DFT results

compound & symmetry & system & theory & remark & result \\
\hline
cubic Mn4ScTi & F-43m, cubic & - & PBEsol+DMFT & - & largest lasting moment of a d shell in the paramagnet 0.798 μB; largest instantaneous moment of a d shell 2.212 μB \\
olivine CoO4P & - & - & PBEsol+DMFT & not the ground state & largest lasting moment of a d shell in the paramagnet 3.734 μB; largest instantaneous moment of a d shell 3.764 μB \\
YRhZnCd3 & R3m & - & PBEsol+DMFT & - & largest lasting moment of a d shell in the paramagnet 0.000 μB; largest instantaneous moment of a d shell 1.117 μB \\
cubic CoMn2Zn(110) surface & F-43m, cubic & d_slab = 4.0 Å & PBEsol+DMFT & - & largest lasting moment of a d shell in the paramagnet 3.795 μB; largest instantaneous moment of a d shell 3.885 μB \\
orthorhombic Ge6MoVW & Fmm2, orthorhombic & - & PBEsol+DMFT & - & largest lasting moment of a d shell in the paramagnet 0.315 μB; largest instantaneous moment of a d shell 1.870 μB; mass enhancement of the quasiparticles 1.197 \\
cubic ordered W0.25Mo0.75 & Fm-3m, cubic & Fe substitutional on Mo (next to 4 Mo and 4 W), 8.33% Fe-doped & PBEsol+DMFT & - & largest lasting moment of a d shell in the paramagnet 1.732 μB; largest instantaneous moment of a d shell 2.281 μB \\
1T-Se2V & - & Ge substitutional on Se, 1 in every 18 substituted & PBEsol+DMFT & - & largest lasting moment of a d shell in the paramagnet 0.956 μB; largest instantaneous moment of a d shell 2.049 μB \\
W2V2S5Te3 & P3m1 & Nb substituting for W (next to 6 Te), 1 in 6 & PBEsol+DMFT & - & largest lasting moment of a d shell in the paramagnet 0.609 μB; largest instantaneous moment of a d shell 1.909 μB \\
tetragonal MnRbSe2(100) surface & I-4m2, tetragonal & d_slab = 7.9 Å & PBEsol+DMFT & - & largest lasting moment of a d shell in the paramagnet 3.868 μB; largest instantaneous moment of a d shell 4.005 μB \\
orthorhombic B4CoFe6Mn & Cmm2, orthorhombic & - & PBEsol+DMFT & - & largest lasting moment of a d shell in the paramagnet 1.656 μB; largest instantaneous moment of a d shell 2.497 μB \\
trigonal Mo2STe7W2 & P3m1, trigonal & neutral Te vacancy (site 6 of 7), 36-atom simulation cell & PBEsol+DMFT & - & largest lasting moment of a d shell in the paramagnet 0.564 μB; largest instantaneous moment of a d shell 1.840 μB \\
tetragonal Hf4Mn(110) surface & I4/m, tetragonal & d_slab = 10.9 Å & PBEsol+DMFT & - & largest lasting moment of a d shell in the paramagnet 0.231 μB; largest instantaneous moment of a d shell 1.849 μB; mass enhancement of the quasiparticles 1.080 \\
tetragonal AlTe4Zn2 & P-42m, tetragonal & Ni substitutional on Zn, 1 in every 8 substituted & PBEsol+DMFT & - & largest lasting moment of a d shell in the paramagnet 0.254 μB; largest instantaneous moment of a d shell 1.030 μB \\
tetragonal AgAl4CoNi2 & P4/mmm, tetragonal & - & PBEsol+DMFT & - & largest lasting moment of a d shell in the paramagnet 0.331 μB; largest instantaneous moment of a d shell 1.313 μB \\
triclinic BaCaO8Ru2 & P-1, triclinic & - & PBEsol+DMFT & - & largest lasting moment of a d shell in the paramagnet 1.291 μB; largest instantaneous moment of a d shell 1.960 μB \\
hexagonal Co3Ge2Si & P6/mmm, hexagonal & - & PBEsol+DMFT & - & largest lasting moment of a d shell in the paramagnet 0.089 μB; largest instantaneous moment of a d shell 1.360 μB; mass enhancement of the quasiparticles 1.268 \\
monoclinic O3V2 & C2/m, monoclinic & - & PBEsol+DMFT & - & largest lasting moment of a d shell in the paramagnet 1.314 μB; largest instantaneous moment of a d shell 1.937 μB; mass enhancement of the quasiparticles 3.687 \\
triclinic Cl7Mo2O2Tl & P-1, triclinic & neutral Tl on the Mo site (5-fold site), 24-atom simulation cell & PBEsol+DMFT & - & largest lasting moment of a d shell in the paramagnet 0.860 μB; largest instantaneous moment of a d shell 1.738 μB \\
chalcopyrite AgInTe2 & - & Mo substitutional on Ag, 25% Mo-doped & PBEsol+DMFT & - & largest lasting moment of a d shell in the paramagnet 0.852 μB; largest instantaneous moment of a d shell 1.968 μB \\
hexagonal Ba3FeN3 & P6_3/m, hexagonal & C substitutional on N, 1 in every 12 substituted & PBEsol+DMFT & - & largest lasting moment of a d shell in the paramagnet 1.959 μB; largest instantaneous moment of a d shell 2.385 μB \\
hexagonal Lu5Sn3 & P6_3/mcm, hexagonal & Ti substitutional on Lu (8-fold site), 10% Ti-doped & PBEsol+DMFT & - & largest lasting moment of a d shell in the paramagnet 0.713 μB; largest instantaneous moment of a d shell 1.779 μB \\
rhombohedral Bi2MnO6Zn & R3, rhombohedral & - & PBEsol+DMFT & - & largest lasting moment of a d shell in the paramagnet 2.939 μB; largest instantaneous moment of a d shell 3.135 μB \\
orthorhombic CrS3Sb(001) surface & Pnma, orthorhombic & d_slab = 18.8 Å & PBEsol+DMFT & - & largest lasting moment of a d shell in the paramagnet 3.132 μB; largest instantaneous moment of a d shell 3.340 μB \\
orthorhombic As2Co2FeTa & Pmc2_1, orthorhombic & - & PBEsol+DMFT & - & largest lasting moment of a d shell in the paramagnet 2.180 μB; largest instantaneous moment of a d shell 2.515 μB \\